Formula; System; Functional; Remark; Result
clean Cu(111); "reaction HfCp(NMe2)3 → C11H22HfN3* + H* (by C-H scission; HfCp(NMe2)3 = (cyclopentadienyl)tris(dimethylamido)hafnium) at a full inhibitor layer of methanethiol (bound by MeSH → CH3S* + ½ H2; 6.1 per nm²), 1.48 nm² periodic slab, gas held at 10 Pa"; transition-state theory on optB88-vdW//r2SCAN+rVV10; "not checked against measurements; other bonds change too; the inhibitors move aside, over an unknown barrier; with estimated vibrations"; log10 of the reverse rate constant in s⁻¹ (250 °C) 4.3
low quartz (silicon dioxide); Hf_Si–O_i, charge 0, atom: O with 1 O at 1.54 Å, 1 Si at 1.69 Å and 1 Hf at 2.14 Å, bonded to the defect's own O; r2SCAN ΔSCF; such values missed their lab check; initial-state part of the O 1s shift (relative to the perfect crystal) 2.42 eV
the aqueous cleavage of the Si-H bond of Si(GeH3)(SiH3)(OH)-H (a cluster model of SiGe) by F⁻; 3 further explicit waters, etchant at 1 mol/L, associative path; ωB97M-V/SMD//B3LYP-D4; this method missed its lab check; "gas-phase electronic part of the Gibbs energy barrier at 25 °C -36.6 kJ/mol; continuum solvation part of the Gibbs energy barrier at 25 °C 73.1 kJ/mol; zero-point part of the Gibbs energy barrier at 25 °C -10.1 kJ/mol; thermal enthalpy part of the Gibbs energy barrier at 25 °C -2.9 kJ/mol; entropic (-TΔS) part of the Gibbs energy barrier at 25 °C 60.3 kJ/mol"
the aqueous reaction H2O + Sn(OH)2(CH3)(OSn(OH)3) → Sn(OH)3(CH3) + Sn(OH)4; undissociated molecules at 1 mol/L in pure water, no explicit solvent; LC-ωPBE-D3(BJ)/SMD//B3LYP-D4; checked against only a few measurements; Gibbs energy of reaction at 25 °C -6.7 kJ/mol